Computed values

HSE06 predicts that the Sb(3d5/2) photoemission peak of hexagonal GST-147 (No. 164) has a binding energy with respect to the top of the valence band of 526.17 eV.
HSE06 gives the O(1s) photoemission peak of G-lanthanum disilicate a binding energy with respect to the top of the valence band of 526.83 eV.
r2SCAN predicts that the O(1s) photoemission peak of C2H3O7PU (No. 14) (reference: IrO2, in space group 136) has a binding energy with respect to the top of the valence band of 529.47 eV, a shift in binding energy of -0.53 eV, a ΔBE (initial-state contribution) of -3.01 eV and a relaxation contribution to the binding energy shift of 2.49 eV.
r2SCAN predicts that the Ru(3d) photoemission peak of TiSi2-type RuAl2 (reference: ruthenium, in space group 194) has a binding energy with respect to the top of the valence band of 280.00 eV, a shift in binding energy of 0.00 eV, a ΔBE (initial-state contribution) of -0.46 eV and a relaxation contribution to the binding energy shift of 0.46 eV.